Computed values

compound & symmetry & theory & result \\
\hline
La2Pd2Al & Immm & r²SCAN & Fermi-level DOS projected onto La 5d orbitals (per eV per La atom) 0.83; Fermi-level DOS projected onto La 4f orbitals (per eV per La atom) 0.11; Fermi-level DOS projected onto Pd 4d orbitals (per eV per Pd atom) 0.21; Fermi-level DOS projected onto Al 3p orbitals (per eV per Al atom) 0.79 \\
Ni4La3Ge4 & Immm, No. 71 & r²SCAN & unscreened plasma frequency 3.17 eV; vF,rms 3.18 ×10⁵ m/s; electrical resistivity times electron MFP 16.8 ×10⁻¹⁶ Ω m²; smallest intraband plasma frequency 2.65 eV; largest principal value of ωp 3.40 eV; electrical resistivity times electron mean free path (ρ·λ) for transport along the best axis 13.9 ×10⁻¹⁶ Ω m² \\